Calculated properties

NiCo2Fe3Mn6 (space group Cm, no. 8), ordered Cm structure with 67% unlike-atom pairs by PBEsol → calculated band gap 0.00 eV
Au3Cu (space group Pmmn) by PBEsol → bulk modulus 171 GPa
AlMg (space group C2/m, no. 12) by PET-OMat-S (machine-learned potential) → volume 19.4 Å³ per atom
Pb3Y (space group Pm-3m, no. 221), in the unit cell of CaPb3 by LDA (remark: doubtful) → density of states within about 0.2 eV of the Fermi level 0.534 states/eV per atom, mean Fermi velocity 5.983 10⁵ m/s
RhCoMnHf (space group F-43m, no. 216), uniaxial [001] strain of -0.5% by r²SCAN → volume 14.8 Å³ per atom
In3Rh4Sc (space group R-3m, no. 166) by r2SCAN+SOC → density of states within about 0.2 eV of the Fermi level 0.481 states/eV per atom
CuCaSb (space group P6_3/mmc, no. 194) by WC (remark: doubtful: it includes the strain energy of another functional's geometry) → energy of formation -0.70 eV per atom
Ge3Se2S (space group Amm2, no. 38), biaxial ε_∥ = -0.8%, (001) plane by r2SCAN+rVV10 → lattice constant a 3.690 Å, lattice constant b 8.946 Å, lattice constant c 8.276 Å, density 4.958 g/cm³, mean distance to the nearest neighbour 2.489 Å, shortest distance from Se to its first shell of neighbours 2.498 Å
BaCuTiH6 (space group F-43m), -0.5% uniaxial strain along [111] by PBEsol → lattice constant a 7.550 Å, density 3.933 g/cm³, mean distance to the nearest neighbour 1.936 Å, shortest distance from H to its first shell of neighbours 1.830 Å, longest distance from H to its first shell of neighbours 1.954 Å, mean transverse strain 0.202 %
LuMg6Ca (space group P-6m2, no. 187) by MACE-MPA-0 (machine-learned potential) → elastic constant C44 15.89 GPa, Poisson's ratio (Hill average) 0.349, longitudinal speed of sound in a polycrystal 4.204 km/s, transverse speed of sound in a polycrystal 2.025 km/s, elastic Debye temperature 230.6 K
AlCo2Nd2 (space group Immm, no. 71), at a pressure of 5 GPa by r²SCAN → density of states within about 0.2 eV of the Fermi level 0.876 states/eV per atom, spin polarisation near the Fermi level 25.75 %, largest spin moment on one atom 2.872 μB
Cu3Co4Si (space group I4/mmm) by LDA → energy of formation -0.02 eV per atom
Pb2CdSnS4 (space group Pmm2) by SevenNet-0 (machine-learned potential) → lowest optical phonon at the zone centre (negative if imaginary) -93.23 cm⁻¹
PdTe5 (space group C2/m) by v2-sregTM → density of states within about 0.2 eV of the Fermi level 0.155 states/eV per atom
Ti3Au (space group Pm-3n), on the lattice of Zr3Au by r²SCAN → mean distance to the nearest neighbour 2.836 Å, mean distance from the Ti site to its 14 nearest neighbours 3.202 Å
Ni3CrSe2S2 (space group Cmm2, no. 35) by PBEsol → volume 17.7 Å³ per atom